At the ωB97X-D3(BJ) level, the transition state of the gas-phase ligand exchange PtH2(CH3)Cp + SiH4 → PtH3Cp + SiH3CH3 (singlet path) shows a length of the Pt-C bond being cleaved of 2.25 Å, a bond order (Mayer) of the Pt–C bond undergoing cleavage of 0.51, a length of the Si-H bond being cleaved of 1.82 Å, a bond order (Mayer) of the Si–H bond undergoing cleavage of 0.41, a d(Pt–H) of the forming bond of 1.68 Å and a Mayer bond index for the forming Pt-H bond of 0.48.

At the ωB97X-D3(BJ) level, the transition state of the gas-phase protolysis Pt(CH3)2(cod) + (CH3)2NNH2 → Pt(CH3N(CH3)NH)(CH3)(cod) + CH4 (singlet path; cod: 1,5-cyclooctadiene) shows a length of the Pt-C bond being cleaved of 2.46 Å, a bond order (Mayer) of the Pt–C bond undergoing cleavage of 0.47, a length of the H-N bond being cleaved of 1.29 Å, a bond order (Mayer) of the H–N bond undergoing cleavage of 0.37, a d(Pt–N) of the forming bond of 2.19 Å and a Mayer bond index for the forming Pt-N bond of 0.44.